DFT results

r2SCAN+rVV10 predicts that Y<sub>2</sub>TlRbS<sub>4</sub> (No. 187) has an enthalpy of formation of -1.96 eV per atom.

DFT (r2SCAN) predicts that IrRhCa<sub>2</sub>O<sub>6</sub> (No. 12) has an electronic density of states at the Fermi level N(E<sub>F</sub>) of 0.23 per eV per atom.

r2SCAN+rVV10 predicts that Y<sub>6</sub>GeAs<sub>2</sub>Te<sub>3</sub> (No. 12) has a bulk modulus B of 72 GPa.

DFT (r2SCAN) gives Mn<sub>3</sub>V<sub>17</sub>Si<sub>12</sub> (No. 38) an electronic density of states at the Fermi level N(E<sub>F</sub>) of 0.55 per eV per atom.

DFT (r2SCAN) predicts that AgCeGe (No. 186) has a band-gap shift per unit pressure of -9.1 meV/GPa, a theoretical derivative of the band gap with respect to ln V of 0.63 eV, a theoretical change in the smallest direct energy gap per unit volumetric strain of -0.51 eV, a volume dependence of the magnetic moment, ∂ln m/∂ln V of -0.06 and a hydrostatic bulk modulus of 69.4 GPa.

r2SCAN+U gives V<sub>2</sub>O<sub>3</sub>F (No. 63) a K/G of 1.92, a v<sub>l</sub> of 7.40 km/s, a transverse wave speed c<sub>T</sub> of 4.10 km/s, an average sound velocity of 4.57 km/s, a T<sub>Debye</sub> of 620 K and a lower limit of lattice thermal conductivity of 1.8 W/m-K.

r2SCAN+rVV10 predicts that Rb<sub>2</sub>CsGe<sub>2</sub>Br<sub>7</sub> (No. 12) has an energy separation between the two highest valence bands of 0.45 eV.

DFT (r2SCAN) gives Ir<sub>4</sub>NiCo (No. 36) a mean Bader effective charge Q<sub>B</sub> of Co of 0.51 e, a mean Bader effective charge Q<sub>B</sub> of Ni of 0.25 e and a mean Bader effective charge Q<sub>B</sub> of Ir of -0.19 e.

DFT (r2SCAN) predicts that NiCuSbS<sub>3</sub> (No. 19) has a density of states effective mass for electrons of 1.2 m_e, an effective density of states in the conduction band at 300 K of 3.3e+19 per cm³, an energy separation between the two lowest conduction bands of 0.17 eV, an effective mass (holes) of 1.0 m_e, a DOS effective mass m*<sub>DOS</sub> (holes) of 2.5 m_e and an effective density of states in the valence band at 300 K of 9.8e+19 per cm³.

DFT (r2SCAN) predicts that HfNbGe (Pnma) has an occupation n_4p per Ge atom of 3.0 and an occupied Ge 4p band center relative to the Fermi level of -3.06 eV.

DFT (r2SCAN) predicts that the Ni-Ir-Pd compound Ni2IrPd (P4/mmm) has a reflectance at 450 nm of 72 %, a reflectance at 550 nm of 76 %, a reflectance at 633 nm of 77 % and a reflectance at 650 nm of 77 %.

DFT (r2SCAN) gives ZrSnTe (P4/nmm) a reflectance at 450 nm of 48 %, a reflectance at 550 nm of 48 %, a reflectance at 633 nm of 48 % and a reflectance at 650 nm of 48 %.

r2SCAN+rVV10 predicts that PbNaCsS<sub>2</sub> (No. 12) has an energy separation between the two highest valence bands of 0.00 eV.

r2SCAN+rVV10 predicts that germanium monosulfide (No. 63) has a S NQCC (absolute value) of 0.164 MHz and a highest pure quadrupole resonance frequency of sulfur of 0.088 MHz.

DFT (r2SCAN) gives Rh<sub>3</sub>Sr<sub>3</sub>P (No. 12) an enthalpy of formation of -0.60 eV per atom.

r2SCAN+rVV10 predicts that C<sub>13</sub>H<sub>17</sub>ClN<sub>4</sub>O (No. 2) has a Cl NQCC (absolute value) of 6.76 MHz and a highest pure quadrupole resonance frequency of chlorine of 3.66 MHz.

DFT (r2SCAN) gives Rb3(O2)F2 (Immm) a net magnetization of 0.14 μ_B/atom.

DFT (r2SCAN) predicts that BiPt<sub>9</sub>Y<sub>2</sub> (No. 123) (remark: metallic, and in good metals electrons carry most of the heat) has a K/G of 3.15, a v<sub>l</sub> of 3.93 km/s, a transverse wave speed c<sub>T</sub> of 1.86 km/s, an average sound velocity of 2.09 km/s, a T<sub>Debye</sub> of 240 K and a lower limit of lattice thermal conductivity of 0.64 W/m-K.

DFT (r2SCAN) gives AgK<sub>2</sub> (No. 191) a mean Bader basin volume V<sub>Bader</sub> of K of 26.6 Å3 and a mean Bader basin volume V<sub>Bader</sub> of Ag of 60.5 Å3.

r2SCAN+rVV10 predicts that LaSrSeS (No. 160) has a theoretical band gap of 0.00 eV.

DFT (r2SCAN) predicts that Ca2Pt6Si3 (P-62m) has a resistivity–mean free path product along the worst axis of 28.8 ×10⁻¹⁶ Ω m².

hybrid DFT (HSE06) gives TaAc<sub>2</sub>KO<sub>6</sub> (No. 12) a theoretical E<sub>g</sub> (direct) of 5.25 eV, a theoretical electronic band gap E<sub>g</sub> with SOC included of 5.21 eV and a theoretical minimum direct band gap with spin-orbit coupling of 5.22 eV.

hybrid DFT (HSE06) gives AgCuRb<sub>4</sub>P<sub>2</sub> (No. 12) a theoretical band gap of 1.83 eV.

r2SCAN+U+rVV10 predicts that CrSbF<sub>10</sub> (No. 14) has a mean Bader effective charge Q<sub>B</sub> of Cr of 2.46 e, a mean Bader effective charge Q<sub>B</sub> of Sb of 3.39 e and a mean Bader effective charge Q<sub>B</sub> of F of -0.59 e.

DFT (r2SCAN) predicts that Mg5PdZn2 (I4/mcm) has a plasma frequency ω<sub>p</sub> of 5.49 eV, a root mean square (RMS) electron velocity on the Fermi surface of 7.93 ×10⁵ m/s, a resistivity–mean free path product (ρλ) of 14.0 ×10⁻¹⁶ Ω m², a ħω_p,min of 5.46 eV, a largest principal plasma frequency of 5.55 eV and a ρ<sub>0λ</sub> along the best axis of 13.8 ×10⁻¹⁶ Ω m².

DFT (r2SCAN) gives TiIrPdZn (I-4m2) an EFG tensor eigenvalue V<sub>zz</sub> for Ti of -0.72 ×10²¹ V/m², an EFG asymmetry (Ti) of 0.00, a Ti NQCC (absolute value) of 4.30 MHz, a highest pure quadrupole resonance frequency of titanium of 0.922 MHz, an EFG tensor eigenvalue V<sub>zz</sub> for Pd of 4.23 ×10²¹ V/m² and an EFG asymmetry (Pd) of 0.00.

DFT (r2SCAN) gives PdSrAsO<sub>6</sub> (No. 149) an interband part of Im ε(ω) at a photon energy of 3 eV of 4.2 and an interband part of Im ε(ω) at a photon energy of 5 eV of 3.0.

DFT (r2SCAN) gives Al<sub>8</sub>GaAu<sub>4</sub>La (No. 139) a shortest Au–Ga bond length of 2.55 angstrom, a shortest Au–Al bond length of 2.58 angstrom and a shortest La–Ga bond length of 3.28 angstrom.

DFT (r2SCAN) gives WRu<sub>2</sub>Ba<sub>4</sub>O<sub>12</sub> (No. 160) a band-gap shift per unit pressure of -20.5 meV/GPa, a theoretical derivative of the band gap with respect to ln V of 2.31 eV, a theoretical change in the smallest direct energy gap per unit volumetric strain of 2.31 eV, a volume dependence of the magnetic moment, ∂ln m/∂ln V of 0.43 and a hydrostatic bulk modulus of 113 GPa.

DFT (r2SCAN) gives TiTlKF<sub>6</sub> (No. 149) an enthalpy of formation of -3.22 eV per atom.

DFT (r2SCAN) predicts that RuMnSi (No. 62) has a largest sphere-integrated spin magnetic moment of 3.78 μB and an altermagnetic stabilisation energy, min E<sub>other</sub> − min E<sub>AM</sub> of -56 meV per magnetic atom.

DFT (r2SCAN) gives Al<sub>4</sub>GaCu<sub>3</sub>Ca<sub>2</sub> (No. 115) a shear modulus of elasticity of 29.9 GPa, a Young's modulus of elasticity of 79.3 GPa, a Poisson ratio of 0.33, a D<sub>calc</sub> of 4.09 g cm⁻³, a hydrostatic bulk modulus of 75.6 GPa and a universal anisotropy index A^U of 0.58.